Calculated properties

## AgCu2Co (P-6m2)
r²SCAN results
calculated energy gap: 0.00 eV

## SnSi4C5 (I-4, tetragonal)
HSE06@PBE results
calculated energy gap: 2.50 eV